Simulation summary

Crystal	System	Method	Remark	Result
InGaZnO4 in a low-density amorphous state at 4.75 g/cm³	Zn atom (bonded to 4 O at 1.89 to 2.09 Å), defect-free, quenched sample 1	HSE06 on r2SCAN geometries	such values missed their lab check; a learned potential made the glass	electric quadrupole interaction constant C_Q(⁶⁷Zn) 26.4 MHz
gaseous SiF3(OAc)	name: (acetato)trifluorosilane	ωB97M-V//ωB97X-D3(BJ)	-	energy of the relaxed cation relative to the cation at the neutral geometry -0.60 eV
gas-phase reaction PMe2(NHtBu) → PMe2 + NHtBu	-	r2SCAN-D4//PBE0-D3(BJ)	not checked against measurements	BDE_298 287.7 kJ mol⁻¹
amorphous In-Ga-Zn oxide (In:Ga:Zn = 2:1:2)	O atom (bonded to 1 In, 1 Ga and 2 Zn; 3.23 Å from the defect) at interstitial H (charge -1; as a hydroxyl; nearest metals Zn at 2.4 Å, Ga at 2.5 Å, Ga at 2.6 Å, In at 2.8 Å and Ga at 2.8 Å)	LAK on r2SCAN geometries	such values missed their lab check; a learned potential made the glass; the structure isn't a minimum in HSE06; it may ionize in a larger cell; metals trap two of the electrons, and in HSE06 such forms are almost never as stable as charge +1; includes a lasting rearrangement of the glass	¹⁷O quadrupolar coupling constant C_Q 4.29 MHz